Formula  Symmetry  System  Theory  Result  observed
Ni2Ti3Si  Fd-3m, cubic  -  PBEsol  net moment 0.00 μB/atom  -
sodium sulfate  Fddd, orthorhombic  -  r2SCAN+rVV10  energy of formation -2.01 eV/atom  Na2SO4 (II): formation enthalpy -330.9 kcal/mol (298 K)
bismuth oxide  I213, cubic  -  r2SCAN  energy of formation -1.19 eV/atom  Bi2O3 (P21/c): formation enthalpy -573.9 kJ/mol
Zr8O2N3  C2/m, monoclinic  (100)-oriented surface  r2SCAN  surface energy 1.83 J/m2  -